{"compound": "TaIr5", "space_group": "Cmmm", "system": "(1 0 0) slab, d_slab = 5.8 Å", "method": "r2SCAN meta-GGA", "surface formation energy [J m⁻²]": 3.44}